Computed values

## AlCl3 adsorbed on a free monolayer of WSe2, coverage 0.66 per nm², intact
RPA@PBEsol//r2SCAN+rVV10 results
remark: not checked against measurements; counts from the monomer, though the vapour can be largely dimers
adsorption energy (negative if bound): -0.61 eV

## HF on Si(100)-(2×1) with each dimer atom capped by a single Br, undissociated, 0.85 molecules/nm²
ωB97M-V//r2SCAN+rVV10 results
remark: not checked against measurements
adsorption energy (negative if bound): -0.25 eV

## SiH(NMe2)3 adsorbed on bare anatase TiO2(101), undissociated, 0.86 molecules/nm²
RPBE-D3//r2SCAN+rVV10 results
remark: not checked against measurements; at best metastable, as a reacted form is lower in r2SCAN+rVV10
adsorption energy (negative if bound): -1.36 eV

## 2,2,6,6-tetramethyl-3,5-heptanedione (enol) adsorbed on Ru(0001), with a full layer of H in fcc hollows, undissociated, 0.63 molecules/nm²
rev-vdW-DF2 results
remark: not checked against measurements
adsorption energy (negative if bound): -0.66 eV

## Al(C2H5)3 adsorbed on Al/Ni-terminated NiAl(110) precovered with 5.3 C2H5 per nm², 0.94 nm² cell
r2SCAN+rVV10//rev-vdW-DF2 results
remark: the same calculation in rev-vdW-DF2 missed its lab check on clean surfaces; the layer rearranges into a lower form than its reference; an adsorbed state may be short-lived
adsorption energy (negative if bound): -0.69 eV

## CH3CH(CH3)NCCH2 on the mixed nickel/silicon-terminated NiSi (111) surface
optB88-vdW//rev-vdW-DF2 results
remark: the same calculation in rev-vdW-DF2 missed its lab check
adsorption energy (negative if bound): -2.69 eV
formation energy (against CH4(g), NH3(g) and H2(g)): 3.39 eV

## SiHCl3 on the bare Ta-terminated θ-TaN(0001) surface, undissociated, 1.12 molecules/nm²
r2SCAN+rVV10 results
remark: this method missed its lab check; the surface is metastable, as it has a lower form; at best metastable, as a reacted form is lower in r2SCAN+rVV10
adsorption energy (negative if bound): -0.74 eV

## SF6 adsorbed on amorphous SiO2 with 4.1 Si-CH3 per nm², coverage 0.69 per nm², intact
HSE06-D3//r2SCAN+rVV10 results
remark: not checked against measurements; one small patch, and a learned potential made the glass
adsorption energy (negative if bound): -0.35 eV

## HNMe2 adsorbed on bare monoclinic HfO2(001), undissociated, 0.95 molecules/nm²
r2SCAN+rVV10 results
remark: the surface is metastable, as it has a lower form
adsorption energy (negative if bound): -1.74 eV

## C2H6 adsorbed on bare α-Al2O3(0001), coverage 0.73 per nm², intact
HSE06-D3//r2SCAN+rVV10 results
adsorption energy (negative if bound): -0.57 eV

## C2H6 on hydroxylated wurtzite ZnO (10-10) with 3.0 on-top OH, 3.0 bridging OH and 3.0 co-adsorbed H2O molecules per nm², undissociated, 0.75 molecules/nm²
ωB97M-V//r2SCAN+rVV10 results
remark: not checked against measurements
adsorption energy (negative if bound): -0.30 eV

## SiFI3(ads) on Si-terminated MoSi2(112), tetragonal phase
rev-vdW-DF2 results
remark: this method missed its lab check; an adsorbate has partly split
adsorption energy (negative if bound): -1.85 eV
formation energy (against HF(g), SiH4(g), HI(g) and H2(g)): -5.02 eV

## TaCl5 on unpassivated, bare Mo(110), undissociated, 0.89 molecules/nm²
rev-vdW-DF2 results
remark: the same calculation in r2SCAN+rVV10 missed its lab check; at best metastable, as a reacted form is lower in r2SCAN+rVV10
adsorption energy (negative if bound): -4.03 eV

## Si2H6 on non-crystalline Si3N4 with surface densities of 4.3 NH2 and 4.3 NH per nm², undissociated, 0.86 molecules/nm²
RPBE-D3//r2SCAN+rVV10 results
remark: not checked against measurements; one small patch, and a learned potential made the glass; the surface is metastable, as it has a lower form
adsorption energy (negative if bound): -0.51 eV

## AlCl3 adsorbate on a clean InP(110) substrate, undissociated, 0.68 molecules/nm²
ωB97M-V//r2SCAN+rVV10 results
remark: the same calculation in r2SCAN+rVV10 missed its lab check; counts from the monomer, though the vapour can be largely dimers
adsorption energy (negative if bound): -2.42 eV

## Ta(NMe2)5 adsorbed on bare β-Ga2O3(010), undissociated, 0.73 molecules/nm²
RPBE-D3//r2SCAN+rVV10 results
remark: not checked against measurements; partly dissociated, with a bond stretched by over 18%; the surface is metastable, as it has a lower form; at best metastable, as a reacted form is lower in r2SCAN+rVV10
adsorption energy (negative if bound): -2.51 eV

## atomic Cl adsorbed on fluorinated bixbyite Y2O3(111), with 9.3 F per nm², coverage 0.52 per nm²
RPBE-D3//r2SCAN+rVV10 results
remark: not checked against measurements; a self-trapped state could be lower; the gap nearly closes, so it's sensitive to the cell and method; one of several forms of this termination
adsorption energy (negative if bound): -1.15 eV
adsorption energy (against half a free Cl2 molecule): 0.14 eV

## SiCl4/GaN(10-10) with Ga–F capping on every top Ga and N–H capping on every top N, undissociated, 1.01 molecules/nm²
r2SCAN+rVV10 results
remark: not checked against measurements; at best metastable, as a reacted form is lower in r2SCAN+rVV10
adsorption energy (negative if bound): -0.51 eV

## SiCl4 adsorbed on Ge(100)-(2×1), with one OH and one H on each dimer, and every OH on the same side of the row, coverage 0.78 per nm², intact
rev-vdW-DF2//r2SCAN+rVV10 results
remark: not checked against measurements; at best metastable, as a reacted form is lower in r2SCAN+rVV10
adsorption energy (negative if bound): -0.49 eV

## SiMe3(OMe) adsorbed on a free monolayer of MoS2, coverage 0.72 per nm², intact
rev-vdW-DF2//r2SCAN+rVV10 results
remark: not checked against measurements
adsorption energy (negative if bound): -0.43 eV

## benzaldehyde adsorbed on bare Cu2O(111), undissociated, 0.81 molecules/nm²
rev-vdW-DF2//r2SCAN+rVV10 results
adsorption energy (negative if bound): -1.24 eV

## F adatom on clean W(110), adsorbate density 0.88 nm^-2
RPBE results
remark: the same calculation in r2SCAN+rVV10 missed its lab check
adsorption energy (negative if bound): -4.57 eV
adsorption energy (against half a free F2 molecule): -3.59 eV

## Al-terminated γ-TiAl(110) surface with adsorbed Al(N(CH3)2)2Br
optB88-vdW//rev-vdW-DF2 results
remark: the same calculation in rev-vdW-DF2 missed its lab check
adsorption energy (negative if bound): -2.91 eV
formation energy (against Al(s), HBr(g), CH4(g), NH3(g) and H2(g)): -1.03 eV

## SF6 adsorbed on Si0.5Ge0.5(100)-(2×1), with one Cl on each dimer atom, coverage 0.82 per nm², intact
HSE06-D3//r2SCAN+rVV10 results
remark: not checked against measurements; one random arrangement of the alloy
adsorption energy (negative if bound): -0.16 eV